{"compound": "H/Si(110) (1 H on each first-layer Si)", "system": "reaction Si-H* + PCl3 → Si-PCl2* + HCl, 1.25 nm² surface unit cell", "method": "r2SCAN+rVV10", "remark": "this method missed its lab check on barriers", "reaction barrier from the adsorbed state [eV]": 2.04, "TS energy relative to separated reactants [eV]": 1.74}
{"compound": "SiO2(101) surface in the α-cristobalite phase with a silanol number of 4.9 OH/nm² (single silanols)", "system": "etch step (*O)2(*S)SiF + HCl(g) → (*O)2SiClF + *SH (HCl breaking the Si-S back bond; S in place of one of the site's O neighbours), 1.63 nm² supercell", "method": "HSE06-D3(BJ)//r2SCAN+rVV10", "remark": "r2SCAN+rVV10 missed its lab check on barriers", "activation energy Ea with respect to the adsorbed reactant state [eV]": 1.33, "barrier height relative to the separated reactants [eV]": 1.00, "backward barrier [eV]": 0.36, "ΔE‡_overall (maximum of Ej − Ei with state j after state i) [eV]": 1.33}